{"formula": "ordered As0.5P0.5Bi2", "sg": "Cm, No. 8", "xc": "rVV10", "remark": "doubtful: the cell and its end members may not have kept one structure", "energy of mixing from AsP5 and AsBi5 in the Cm structure [meV/atom]": 32.80}
{"formula": "ordered As0.5P1.5Bi", "sg": "Cm, No. 8", "xc": "LDA", "remark": "doubtful: it relaxed to a cell whose proportions differ from the given one's by over 8%", "energy of mixing from AsP5 and AsBi5 in the Cm structure [meV/atom]": 105.5}